## Sn4Ag2La3 (C2/m)
r2SCAN meta-GGA results
average imaginary part of the interband relative permittivity (800–2500 nm): 25